* wurtzite cadmium(II) sulfide (space group P63mc), Li-on-Cd substitution (Li(Cd)): HSE shortest Li–S separation, defect charge +1 2.30 Å, off-centre displacement of the Li atom at charge +1 0.46 Å